First-principles data

Within HSE06 on r2SCAN geometries, α-Ga2O3 (R-3c) with Si on 3.12% of the Ga sites (1.3×10²¹ cm⁻³) (periodic array of neutral dopants, at the undoped r2SCAN lattice, no spin-orbit coupling) (remark: this method missed its lab check) is found to have a theoretical Δ(EC − EV) on doping for the host-like band edges of -0.183 eV.

Within TASK on r2SCAN geometries, crystalline ZnSe (F-43m) containing 6.25 Br_Se impurities per hundred Se sites (1.4×10²¹ cm⁻³) (neutral dopants arranged periodically, fixed undoped r2SCAN cell, without spin-orbit interaction) (remark: the same calculation in HSE06 missed its lab check) is found to have a theoretical Δ(EC − EV) on doping for the host-like band edges of -0.035 eV.

Within r2SCAN on r2SCAN+rVV10 geometries, 2H-MoSe2 (P63/mmc) with S on 1% of the Se sites (3.2×10²⁰ cm⁻³) (bulk layered crystal, periodic array of neutral dopants, at the undoped r2SCAN+rVV10 lattice, no spin-orbit coupling) (remark: the same calculation in HSE06 missed its lab check) is found to have a theoretical Δ(EC − EV) on doping for the host-like band edges of 0.001 eV.

Within LAK on r2SCAN geometries, InAs (space group F-43m) doped with 2.8×10²⁰ cm⁻³ Ga occupying 1.56% of the In sublattice (ordered doping with neutral centers, lattice parameters constrained to undoped r2SCAN+rVV10 values, excluding spin-orbit coupling) (remark: the same calculation in HSE06 missed its lab check) is found to have a theoretical Δ(EC − EV) on doping for the host-like band edges of -0.016 eV.

2H-WSe2 (space group P63/mmc) with Cl replacing 1% of the Se atoms (3.2×10²⁰ cm⁻³) (bulk layered material, ordered neutral dopants, lattice constants fixed at pristine r2SCAN+rVV10 values, SOC neglected) was studied in r2SCAN on r2SCAN+rVV10 geometries (remark: the same calculation in HSE06 missed its lab check), where its theoretical Δ(EC − EV) on doping for the host-like band edges equals -0.026 eV.

lanthanum-doped R3m InGaZnO4 with a dopant concentration of 1.4×10²¹ cm⁻³ (11.1% of the gallium sites) (ordered uncharged dopants in a crystal with separate gallium and zinc layers, r2SCAN-optimized lattice of the undoped material, spin-orbit effects ignored) was studied in TASK on r2SCAN geometries (remark: the same calculation in HSE06 missed its lab check), where its theoretical Δ(EC − EV) on doping for the host-like band edges equals 0.126 eV.

Within r²SCAN, Ti-doped Si (Fd-3m, 3.9×10²⁰ cm⁻³, 0.781 at.% substitutional Ti) (neutral dopants arranged periodically, fixed undoped r2SCAN cell, without spin-orbit interaction) (remark: the same calculation in HSE06 missed its lab check) is found to have a theoretical Δ(EC − EV) on doping for the host-like band edges of -0.033 eV.

Mg-doped GaAlAs2 (P-4m2, 6.25% of Al sites substituted, 6.8×10²⁰ cm⁻³) (ordered alloy supercell, periodic charge-neutral doping, pristine r2SCAN lattice constants, SOC not included) was studied in TASK on r2SCAN geometries (remark: the same calculation in HSE06 missed its lab check), where its theoretical Δ(EC − EV) on doping for the host-like band edges equals -0.027 eV.

3C-SiC (F-43m) with V on 1.56% of the Si sites (7.6×10²⁰ cm⁻³) (periodic array of neutral dopants, at the undoped r2SCAN lattice, site symmetry -42m, no spin-orbit coupling) was studied in LAK on r2SCAN geometries (remark: not checked against measurements; another form is close in energy, and other methods may prefer it; other states lie between the host-like edges), where its theoretical Δ(EC − EV) on doping for the host-like band edges equals 0.030 eV.

HfS2 (P-3m1) with P on 1.04% of the S sites (3.1×10²⁰ cm⁻³) (bulk layered material, ordered neutral dopants, lattice constants fixed at pristine r2SCAN+rVV10 values, SOC neglected) was studied in r2SCAN on r2SCAN+rVV10 geometries (remark: not checked against measurements; other states lie between the host-like edges), where its theoretical Δ(EC − EV) on doping for the host-like band edges equals 0.003 eV.

Within HSE06 on r2SCAN geometries, GaN (P63mc) with Y on 6.25% of the Ga sites (2.7×10²¹ cm⁻³) (periodic array of neutral dopants, at the undoped r2SCAN lattice, no spin-orbit coupling) (remark: this method missed its lab check) is found to have a theoretical Δ(EC − EV) on doping for the host-like band edges of 0.141 eV.

Within r2SCAN on r2SCAN+rVV10 geometries, 2H-MoTe2 (space group P63/mmc) with W replacing 4.17% of the Mo atoms (5.4×10²⁰ cm⁻³) (bulk layered material, ordered neutral dopants, lattice constants fixed at pristine r2SCAN+rVV10 values, SOC neglected) (remark: the same calculation in HSE06 missed its lab check) is found to have a theoretical Δ(EC − EV) on doping for the host-like band edges of 0.005 eV.

InSb (space group F-43m) doped with 9.0×10²⁰ cm⁻³ Mg occupying 6.25% of the In sublattice (ordered doping with neutral centers, lattice parameters constrained to undoped r2SCAN+rVV10 values, excluding spin-orbit coupling) was studied in r²SCAN (remark: the same calculation in HSE06 missed its lab check), where its theoretical Δ(EC − EV) on doping for the host-like band edges equals 0.147 eV.